Al4CdAs4Te in R3m, fixed CdAl4P4Te cell
functional: optB86b-vdW
calculated energy band gap: 0.44 eV